{"compound": "monoclinic Na₂SnCl₄F₂", "space_group": "#12", "method": "SG4", "remark": "doubtful: it includes the strain energy of another functional's geometry", "mixing energy relative to Na₂SnF₆ and Na₂SnCl₆ in the P3̄1m structure [meV/atom]": 5.850}